First-principles data

* Sc3HfZr4N8 in R-3m, #166: r²SCAN ε2^inter(3 eV) 1.7, ε2^inter(5 eV) 5.1
* Ba2InZrO6 in Fm-3m: r²SCAN ε2^inter(3 eV) 0.05, ε2^inter(5 eV) 0.00
* WPd2Cu in P4/mmm, #123: r²SCAN ε2^inter(3 eV) 22, ε2^inter(5 eV) 7.1
* Ca3Ag2Al4 in C2/m, #12: r²SCAN ε2^inter(3 eV) 7.6, ε2^inter(5 eV) 4.4
* ThNiPH in P4/nmm, #129: r²SCAN ε2^inter(0.5 eV) 14, ε2^inter(0.75 eV) 8.7, ε2^inter(1 eV) 12, ε2^inter(1.25 eV) 27, ε2^inter(1.5 eV) 32, ε2^inter(2 eV) 24
* LuScNi4 in F-43m, #216: r²SCAN ε2^inter(3 eV) 11, ε2^inter(5 eV) 8.3
* La6Mg23Se in Fm-3m: r²SCAN ε2^inter(0.5 eV) 59, ε2^inter(0.75 eV) 72, ε2^inter(1 eV) 55, ε2^inter(1.25 eV) 40, ε2^inter(1.5 eV) 35, ε2^inter(2 eV) 18
* ZrNb2V9 in R-3m, #166: r²SCAN ε2^inter(3 eV) 22, ε2^inter(5 eV) 10